Formula	Case	Functional	Remark	ΔE<sub>r</sub> (each adsorbed species calculated separately) [eV]
the reaction RuO(cymene)* → RuO* + cymene* on Ru(10-15)	cymene: p-cymene	r²SCAN+rVV10//rev-vdW-DF2	this method puts whole depositions too far uphill; a bond is so stretched that an adsorbate may be little more than its pieces	-0.48
MoOF<sub>3</sub>* → MoF<sub>3</sub>* + O* on Mo(321)	-	optB88-vdW//rev-vdW-DF2	this method puts whole depositions too far uphill	-0.23